[r²SCAN+rVV10//rev-vdW-DF2] the reaction Ti(N(CH3)2)2(NH)* → Ti(N(CH3)2)2N* + H* on N/Ti-terminated TiN(100) (remark: this method puts whole depositions too far uphill): ΔE_rxn (species adsorbed separately) = 0.40 eV
[transition-state theory on rev-vdW-DF2//r²SCAN+rVV10] amorphous SiO2 with 4.1×10¹⁴ OH/cm², TiI4 adsorbed, supercell area 1.45 nm², p_gas = 10 Pa (remark: not checked against measurements; one patch of a glass that a learned potential made; the slab has a lower form): log10(θ) at adsorption-desorption equilibrium for the intact molecule, 250 °C, reactions ignored = -9.6